Computed values

According to SevenNet-0 (machine-learned potential), trigonal Pb₂CoZnO₂Se₂ [P3m1] (remark: not the ground state) has a minimum optical phonon frequency ω_min at the Γ point (imaginary modes negative) of 26.45 1/cm.
According to PBEsol, orthorhombic barium indate (biaxially strained by +1% in the (001) plane) has a minimum optical phonon frequency ω_min at the Γ point (imaginary modes negative) of 78.98 1/cm.